- (001)-oriented V11Mo surface (space group Immm), 6.3 Å slab: LDA (remark: doubtful: it includes the strain energy of another functional's geometry) surface energy 2.97 J/m2